Calculated properties

Compound & Case & Method & Remark & Thermochemical reaction threshold ΔE(0 K) [eV] \\
\hline
the gas-phase dissociative ionization e⁻ + MeCN → CMe⁺ + N + 2 e⁻ & parent molecule: acetonitrile & ωB97M-V//ωB97X-D3(BJ) & - & 17.55 \\
reaction IrF(NH$_{2}$)(g) + e⁻ → IrF(g) + NH$_{2}$⁻(g) & - & PBE0-D3(BJ)//ωB97X-D3(BJ) & not checked against measurements; includes a large, rough spin-orbit shift; a ground state's spin is unsure & 3.19 \\
dissociative electron capture by gaseous WCl$_{3}$Br$_{2}$ to give WCl$_{2}$Br$_{2}$⁻ and atomic chlorine & - & B2GP-PLYP-D3(BJ)//ωB97X-D3(BJ) & not checked against measurements & 0.71 \\
gas-phase dissociative ionization e⁻ + Si(iBu)Cl2 → SiCl2⁺ + iBu + 2 e⁻ & - & ωB97M-V//ωB97X-D3(BJ) & not checked against measurements & 11.44 \\
gas-phase dissociative electron attachment e⁻ + SiHMe(OEt)2 → SiMe(OEt)2⁻ + H & - & PBE0-D3(BJ)//ωB97X-D3(BJ) & not checked against measurements & 2.81 \\
gas-phase dissociative ionization e⁻ + GaF3(SMe2) → GaF2(SMe2)⁺ + F + 2 e⁻ & - & ωB97M-V//ωB97X-D3(BJ) & not checked against measurements & 12.35 \\
electron-impact ion-pair formation from gas-phase HfHCl giving HfCl⁺ and H⁻ & - & B2GP-PLYP-D3(BJ)//ωB97X-D3(BJ) & not checked against measurements & 9.24 \\
gas-phase dissociative ionization e⁻ + c-C3F6O → C2F3O (SMILES F[C]1OC1(F)F) + CF3⁺ + 2 e⁻ & parent molecule: hexafluoropropylene oxide & PBE0-D3(BJ)//ωB97X-D3(BJ) & - & 13.07 \\
gas-phase dissociative ionization e⁻ + WCpH → WCp⁺ + H + 2 e⁻ & - & r2SCAN-D4//ωB97X-D3(BJ) & not checked against measurements; a ground state's spin is unsure & 9.70 \\
gas-phase dissociative electron attachment e⁻ + Al(CH2SiMe3)Cl2 → AlCl2⁻ + CH2SiMe3 & - & PBE0-D3(BJ)//ωB97X-D3(BJ) & not checked against measurements & 1.32 \\
gas-phase ion-pair process e⁻ + Fe(CO)$_{2}$(NO) → Fe(CO)$_{2}$⁺ + NO⁻ + e⁻ & - & PBE0-D3(BJ)//ωB97X-D3(BJ) & not checked against measurements & 8.43 \\
dissociative (e,2e) reaction of gas-phase CuCl leading to Cl⁺ and atomic Cu & - & PBE0-D3(BJ)//ωB97X-D3(BJ) & not checked against measurements & 16.59 \\
gas-phase ion-pair dissociation e⁻ + RuO$_{2}$H$_{2}$ → Ru(O)H$_{2}$⁺ (rearranged) + O⁻ + e⁻ & - & ωB97M-V//ωB97X-D3(BJ) & not checked against measurements; unsure, as CCSD(T) disagrees & 11.46 \\
gas-phase ion-pair formation e⁻ + Ru(EtCp)Me(CO)2 → RuMe(CO)2⁺ + EtCp⁻ + e⁻ & - & PBE0-D3(BJ)//ωB97X-D3(BJ) & not checked against measurements & 9.68 \\
the gas-phase dissociative electron attachment e⁻ + HOF → OH + F⁻ & - & ωB97M-V//ωB97X-D3(BJ) & not checked against measurements & -1.30 \\
gas-phase dissociative electron attachment e⁻ + HiPr-amd → CH3CHNHC(CH3)NCH(CH3)2⁻ + CH3 & parent molecule: N,N'-diisopropylacetamidine & r2SCAN-D4//ωB97X-D3(BJ) & not checked against measurements & 3.02 \\